DFT results

According to hybrid DFT (HSE06), In on Hf's site in HfO2 [Pca21] (charge 0, spin 1/2, about C1 symmetry, nucleus: Hf with 7 O at 2.04 to 2.22 Å, 2.04 Å from the atom with the most spin) (remark: a lower, rearranged state exists; the electron may be partly the host's own; the isotropic part lacks core polarization) has an isotropic hyperfine coupling constant of ¹⁷⁷Hf of -24.9 MHz and a ¹⁷⁷Hf anisotropic hyperfine parameter b (A∥ = a + 2b) of 0.69 MHz.